Crystal, Space group, Case, Theory, Remark, Electron band mass [m_e], lab value
Ba2O9SrTi3, No. 8, -1% biaxial strain in the (001) plane, PBE+U, doubtful, 0.66, -
Ga3InSe4, No. 156, -, PBE+D3(BJ), -, 0.09, -
Ba2Br2O, No. 65, -, GGA-PBE, -, 0.63, -
wurtzite CdS, No. 186, -, GGA-PBE, -, 0.12, electron mass = 0.21 m_e (average weighted mass)
MoSe2Te2W, No. 187, -, DFT-LDA, -, 0.67, -
InN3ScY, No. 156, -, WC, -, 0.46, -
AuBr, No. 138, -1.2% biaxial strain in the (001) plane, PBE+D3, -, 0.56, -
O5SbTa, No. 107, -, GGA-PBE, -, 0.84, -